Computed values

When the reaction Al(acac)* → Al* + acac* on Rh(111) (acac: acetylacetonate) is calculated with RPBE//rev-vdW-DF2, the energy barrier for the surface reaction from the adsorbed initial state is 2.72 eV.